{"compound": "TiTe4", "space_group": "P4/mcc", "method": "r2SCAN", "mean atomic volume [Å^3/atom]": 30.3}
{"compound": "beryllium selenide", "space_group": "P4_2/mnm", "method": "PET-MAD-S 1.6 (machine-learned potential)", "mean atomic volume [Å^3/atom]": 18.0}
{"compound": "Ca2MgS3", "space_group": "P-3m1", "method": "PBEsol", "Debye characteristic temperature from elastic data [K]": 478.0}
{"compound": "SrCaNBr", "space_group": "R-3m", "method": "WC", "remark": "doubtful", "electron band mass [m0]": 0.58}